Computed values

r2SCAN predicts that ordered Hg0.75Cd0.25Se0.125S0.375Te0.5 in Pm has an excess enthalpy over a mechanical mixture of R3m Hg3CdSe2Te2 and R3m Hg3CdS2Te2 of -2.681 meV per atom.